Simulation summary

La2TiZnSb2O2 (space group P-4m2) was studied in HSE06 hybrid DFT, where its ΔH_f equals -1.88 eV/atom.
Ag₂CdGeS₂Se₂ (space group Fmm2, No. 42) was studied in r2SCAN+D3(BJ) (remark: doubtful: it includes the strain energy of another functional's geometry), where its ΔH_f equals -0.39 eV/atom.
AlFeO3 (space group R3c) was studied in HSE06 hybrid DFT (remark: not the ground state; doubtful: it includes the strain energy of another functional's geometry), where its ΔH_f equals -2.42 eV/atom.
Within MS1, TaCoCu₄ (space group F4̄3m, No. 216) (remark: doubtful: it includes the strain energy of another functional's geometry) is found to have a ΔH_f of 0.09 eV/atom.
ScCu₂O₄ (space group I4₁/a, No. 88) was studied in r2SCAN meta-GGA, where its ΔH_f equals -1.84 eV/atom.
Within DFT (PBEsol), SrBaBi (space group I4/mmm, No. 139) is found to have a ΔH_f of -0.78 eV/atom.
Within r2SCAN meta-GGA, ScBiO2 (space group R-3m) is found to have a ΔH_f of -2.57 eV/atom.
Na₂Sn₂O₅ (space group C2/m, No. 12) was studied in MACE-MPA-0 (machine-learned potential), where its ΔH_f equals -1.66 eV/atom.